formula & system & theory & remark & leading-edge position of the O K-edge XAS at σ_abs = 0.25 Mb [eV] & centroid energy of the O K-edge absorption spectrum between 528 and 548 eV [eV] & O K-edge XAS peak position (1st of 3 peaks) [eV] & energy of the 2nd of 3 maxima in the oxygen K-edge X-ray absorption spectrum [eV] & energy position of peak 3 of 3 in the O K-edge absorption spectrum [eV] \\
\hline
InGaZnO4 in the amorphous state & O atom (neighbours Zn at 1.85 Å (which has 3 O), Ga at 1.92 Å (4 O), Zn at 2.14 Å (4 O), In at 2.41 Å (6 O); 1.92 Å from the defect) at an O vacancy (charge +2; the missing O was bonded to 1 Ga and 2 Zn; nearest metals Zn at 2.0 Å, Zn at 2.0 Å, Ga at 2.6 Å, Ga at 2.9 Å and In at 3.7 Å), spectral broadening 1 eV, measured ZnO peak used as the energy calibration standard & LAK with a full core hole on r2SCAN geometries & such values missed their lab check; a learned potential made the glass; includes a lasting rearrangement of the glass & 531.71 & 538.71 & 533.1 & 537.7 & 543.2 \\